the reaction NiH(tmeda)Cl* → Ni(tmeda)Cl* + H* on Al-terminated Ni2Al3(10-11) (tmeda: tetramethylethylenediamine) was studied in RPBE//rev-vdW-DF2 (remark: this method puts whole depositions too far uphill), where its ΔE of reaction with adsorbates at infinite separation equals -0.12 eV.

Within HSE06 on r2SCAN geometries, an O atom (neighbours Ga at 1.86 Å (which has 4 O), Zn at 1.90 Å (4 O), Ga at 1.98 Å (4 O); 2.57 Å from the defect) at an O vacancy (charge +1; the missing O was bonded to 2 Ga and 1 Zn; nearest metals Ga at 1.7 Å, Ga at 2.5 Å, Zn at 2.6 Å, Ga at 2.9 Å and Ga at 3.5 Å) in amorphous In-Ga-Zn oxide (In:Ga:Zn = 1:4:1) (remark: a learned potential made the glass; it may ionize in a larger cell; this form is never the stable one in HSE06) is found to have a l = 0 component of the spin population in the atom's PAW augmentation sphere of 0.014 electrons and a p-orbital spin population in the atom's PAW sphere of 0.034 electrons.

Germanium substituting for aluminum next to hafnium substituting for aluminum in sapphire (alumina) (charge -2, atom: Hf with 6 O at 1.98 to 2.21 Å, part of the defect) was studied in HSE06 ΔSCF on r2SCAN geometries (remark: such values missed their lab check, which had only other elements; the frozen core may make Hf's shifts 10 to 20% too large; less sure, as charge may have moved towards the hole), where its Hf 4f XPS chemical shift vs. Hf on the Al site (q = +1) equals -2.87 eV.

A hydrogen interstitial defect in tetragonal N5Ta4 in I4/m, #87 (p(H2) = 1 bar, compound formation neglected) was studied in r2SCAN+rVV10 on rescaled r2SCAN geometries (remark: not checked against measurements), where its log10 of the equilibrium concentration of dissolved H in atoms per host atom at 100 °C equals -21.2, its log10 of the equilibrium concentration of dissolved H in atoms per host atom at 400 °C equals -13.4 and its log10 of the equilibrium concentration of dissolved H in atoms per host atom at 800 °C equals -9.8.

the reaction Hf(CH3)2Cp2* → Hf(cyclo[CCHCHCHCH])(CH3)2(Cp)* + H* on Si-terminated HfSi(210) (axes b < c < a) was studied in harmonic transition-state theory on rev-vdW-DF2 (remark: this method missed its lab check on barriers), where its log10(k_f/s⁻¹) at 200 °C equals 4.0, its log10(k_f/s⁻¹) at 300 °C equals 5.6, its log10(k_f/s⁻¹) at 400 °C equals 6.7 and its log10 of the reactive sticking coefficient at 300 °C equals -1.8.

a free-standing (101) slab of tetragonal (P42/nmc) Hf0.5Zr0.5O2 with 6 cation layers (indexed on a 3.6 × 3.6 × 5.2 Å cell, Hf and Zr in alternate planes, bare, doped with 1 Ta for Hf and 1 N for O per 45 Å² cell, dopants in the middle layers) was studied in r2SCAN+rVV10 (remark: not checked against measurements; the doped film is only metastable; the k-mesh can miss a band edge), where its E_vac − E_VBM averaged over both surfaces equals 7.13 eV, its mean electron affinity of the two faces equals 3.00 eV and its calculated energy gap (counting any surface states) equals 4.14 eV.

Within r2SCAN+rVV10, the reaction O-H* + ZnCl2 → O-ZnCl* + HCl (first ligand exchange) on hydroxylated m-HfO2(-111) (2.3 terminal OH nm⁻², 2.3 bridging OH nm⁻²) (in-plane supercell area of 1.31 nm²) is found to have a saddle-point distance R(H···Cl) of the bond formed in the reaction of 1.30 Å, a saddle-point distance R(Zn···O) of the bond formed in the reaction of 1.81 Å, a TS bond length of the scissile O-H bond of 2.47 Å, a TS bond length of the scissile Zn-Cl bond of 2.95 Å and a lower bound for the imaginary frequency ν‡ at the saddle point of 279 cm⁻¹.

Within HSE06 on r2SCAN geometries, an O atom (bonded to 2 In and 1 Ga; 2.75 Å from the defect) at an O vacancy holding one H (charge +1; as H on metal; the missing O was bonded to 2 In and 1 Ga; nearest metals In at 1.9 Å, Ga at 2.0 Å, In at 2.5 Å, In at 3.4 Å and In at 3.4 Å) in amorphous In-Ga oxide (In:Ga = 2:1) (remark: such values missed their lab check; a learned potential made the glass) is found to have a ¹⁷O quadrupole coupling constant (C_Q) of 4.44 MHz.

Within binary-encounter-Bethe (BEB) theory on G0W0 levels//ωB97X-D3(BJ), gaseous Ir(PF3)2 (name: bis(trifluorophosphine)iridium) (remark: not checked against measurements) is found to have an electron-impact total ionization cross section (TICS) at 50 eV of 16.8 Å², an electron-impact total ionization cross section (TICS) at 70 eV of 18.6 Å², an electron-impact total ionization cross section (TICS) at 100 eV of 19.1 Å², an electron-impact total ionization cross section (TICS) at 200 eV of 16.5 Å², an electron-impact total ionization cross section (TICS) at 500 eV of 10.5 Å² and an electron-impact total ionization cross section (TICS) at 1000 eV of 6.57 Å².

Within LAK on r2SCAN geometries, a Ga atom (bonded to 5 O; 3.89 Å from the defect) at interstitial H (charge -1; as H on metal; nearest metals Ga at 1.6 Å, Zn at 1.9 Å, Ga at 3.0 Å, Ga at 3.2 Å and Ga at 3.2 Å) in amorphous Ga-Zn oxide (Ga:Zn = 5:1) (remark: such values missed their lab check; a learned potential made the glass; usually not the lowest form at this charge) is found to have a nuclear quadrupole coupling constant C_Q of ⁷¹Ga of -21.2 MHz.

Within r2SCAN, B substituted at the Ta position in non-crystalline Ni50Ta50 (averaged over sites) (remark: not checked against measurements; a learned potential made the glass; some hops differ from the host atom's; only 1 site gave a value; sites were chosen for an easy hop of the host's atom) is found to have a solute–vacancy binding energy for an adjacent Ta vacancy (positive = attraction) of -0.27 eV.

Within r2SCAN on r2SCAN+rVV10 geometries, the adsorbed product of the step NH3 → NH2* + H* (NH3 dissociates at a bond to H) on bare Ti(0001) (coverage 0.84 per nm²) (remark: the product may have lower forms) is found to have an adsorbate-modified work function of 4.20 eV.

An O atom (of a hydroxyl; neighbours In at 2.21 Å (which has 6 O), In at 2.24 Å (5 O), In at 2.37 Å (6 O); H at 0.992 Å; 0.99 Å from the defect) at interstitial H (charge +1; as a hydroxyl; nearest metals Ga at 2.5 Å, In at 2.6 Å, In at 2.6 Å, In at 2.9 Å and In at 3.1 Å) in amorphous multicomponent oxide with In, Ga and Zn cations in a mole ratio of 5:1:3 was studied in r2SCAN with a full core hole (remark: such values missed their lab check; a learned potential made the glass), where its O K-edge XANES onset shift (same atom, with defect minus without) equals 1.86 eV and its ΔE_centroid (O K-edge XAS, relative to the same atom without the defect) equals 1.19 eV.

Within PBEsol on HSE06 geometries, palladium substituting for silicon in β-silicon nitride (charge 0, spin 1, about C1 symmetry, nucleus: N with 2 Si at 1.72 to 1.73 Å and 1 Pd at 1.98 Å, 1.98 Å from the atom with the most spin) (remark: the ground state is unsure) is found to have a ¹⁴N Fermi contact hyperfine constant of 6.23 MHz, an axial part b of the ¹⁴N hyperfine interaction (A∥ = a_iso + 2b) of 3.40 MHz and a Voronoi spin population of the atom of 0.160 electrons.

Within r2SCAN+rVV10, a Si adatom on bare ZrN(100) (remark: not checked against measurements; the program warned about an electronic state) is found to have an energy of adsorption from the free atom (negative for stable adsorption) of -5.124 eV.

a dangling bond on a Ga atom back-bonded to two As and one O, near the interface between Al2O3 and In0.5Ga0.5As(001) terminated by cations (0.5 Å into the In0.5Ga0.5As from interface 2, the lower cation-terminated (001) face of In0.5Ga0.5As against Al2O3, total charge -1, reaction: Ga-H + H in a bond of the channel → bare Ga + H2) was studied in r2SCAN + harmonic transition-state theory (remark: one path at one site in one model; the bonds that change differ from those named; only H's modes are counted; no tunnelling; not checked against measurements), where its hydrogen-to-deuterium isotope effect on the forward reaction rate at 125 °C equals 2.5, its hydrogen-to-deuterium isotope effect on the forward reaction rate at 400 °C equals 1.8, its hydrogen-to-deuterium isotope effect on the backward reaction rate at 125 °C equals 4.2 and its hydrogen-to-deuterium isotope effect on the backward reaction rate at 400 °C equals 2.8.

Within r2SCAN, Ar at the coincidence interface of Cu(111) with Ta-terminated trigonal Ta2N(0001) (substituting on the most open Cu site, one solute atom per 0.72 nm², matched at 13:9 surface cells, rotated by 13.9°, Ta2N strained by -1.2% and -1.2%) (remark: not checked against measurements; an idealized interface, with no sites tried inside the Ta2N) is found to have an E_seg vs. substitutional solute in bulk Cu (E_seg < 0: segregation favored) of 0.42 eV.

A Si atom (bonded to 4 C at 1.84 to 1.93 Å; 2.1 Å from the defect's centre; 1.1 Å into the 4H-SiC from the interface) at interstitial H (charge -1; 1.7 Å into the 4H-SiC from the interface) in a stack of SiO2/4H-SiC(1-100) interface was studied in PBEsol ΔSCF on HSE06 geometries (remark: atoms' shifts narrowly missed their lab check; one small model of the interface; the frozen core made Si's shifts 12% too large in test molecules), where its Si 2p binding energy shift with respect to the average in the interior of defect-free 4H-SiC equals -0.46 eV, its ΔE_init(Si 2p) relative to the mean binding energy inside defect-free 4H-SiC equals -0.61 eV and its final-state contribution to the Si 2p core-level shift relative to the mean line inside defect-free 4H-SiC equals 0.15 eV.

Within PBEsol on rescaled r2SCAN geometries, an extra He atom in amorphous Ti42Si8N50 (mean over cells, most stable site half filled in equilibrium with ideal He gas) (remark: not checked against measurements; a cell of the glass isn't fully settled; a most stable site has a host atom moved to another place, and a lower one may have been missed; a learned potential made the glass) is found to have a log₁₀(p/bar) of the gas at 25 °C of 12.2, a log₁₀(p/bar) of the gas at 100 °C of 10.9 and a log₁₀(p/bar) of the gas at 400 °C of 8.4.

Within r2SCAN, an O atom (bonded to 3 In and 1 Zn; 3.20 Å from the defect) at an O vacancy holding one H (charge +1; as H on metal; the missing O was bonded to 4 Zn; nearest metals Zn at 1.9 Å, Zn at 1.9 Å, Zn at 1.9 Å, Zn at 2.2 Å and Ga at 3.4 Å) in amorphous multicomponent oxide with In, Ga and Zn cations in a mole ratio of 5:1:6 (remark: not checked against measurements; a learned potential made the glass; without the cell's charged background, about 0.2 eV higher per unit of positive charge; with the core hole its sign may differ) is found to have an initial-state ΔBE(O 1s) vs. the O mean in the defect-free film of -0.03 eV and an O 1s binding energy shift in the initial-state approximation, relative to the same atom without the defect of -0.18 eV.

Cl substituting for Mo at the coincidence interface of tetragonal MoSi2(110) with N-terminated WC-type TaN(0001) (one solute atom per 0.71 nm², matched at 4:9 surface cells, rotated by 0.1°, TaN strained by 2.8% and 2.5%) was studied in RPBE (remark: the same calculation in r2SCAN missed its lab check; an idealized interface, with no sites tried inside the TaN; may depend strongly on the coverage; the fracture surfaces are metastable), where its Rice-Wang ΔW_sep per solute, solute retained on the cleaved MoSi2 surface (< 0 embrittling) equals -4.18 eV.

Within r2SCAN ΔSCF on r2SCAN+rVV10 geometries, an N atom (in C4H12NO3Si; bonded to 2 C and Si; accepting an H bond from O) of the adsorbed product of the step O-SiMe2(NMe2)* + O3 → O-SiMe(NMe2)(OOOMe)* (earlier: SiMe2(NMe2)2 binds at O-H and loses NMe2 as HNMe2) on (101) face of alpha-cristobalite SiO2 carrying 4.9 hydroxyls per square nanometre as single silanols (adsorption density 0.61 nm⁻²) (remark: not checked against measurements; the product may have lower forms) is found to have a N 1s binding energy shift relative to N bonded to 2 C and one Si in gas-phase SiMe2(NMe2)2 of 0.85 eV, an initial-state contribution to the N 1s core-level shift relative to N bonded to 2 C and Si in gas-phase SiMe2(NMe2)2 of 1.55 eV and a screening contribution to ΔBE(N 1s) relative to N bonded to 2 C and Si in gaseous (CH3)2Si[N(CH3)2]2 of -0.70 eV.

A C atom (in C2H4; bonded to 2 H and C, and to 2 Ta of the surface; one of 2 alike) of the adsorbed product of the step Et* → CH2=CH2* + H* (earlier: Et is adsorbed alone) on Ta(110) (clean surface) (adsorption density 0.81 nm⁻²) was studied in PBEsol ΔSCF on r2SCAN+rVV10 geometries (remark: not checked against measurements; the product may have lower forms), where its E_B(C 1s) + Φ(adsorbate-free surface) − E_B(C 1s, C bonded to 3 H and C in C2H6 gas) equals -1.64 eV.

Within r2SCAN+rVV10, an isolated Ag atom on suspended defect-free single-layer 2H-WSe2, strained 4% biaxially in tension (TS for passing through the sheet) is found to have an energy penalty for distorting the sheet of 4.30 eV.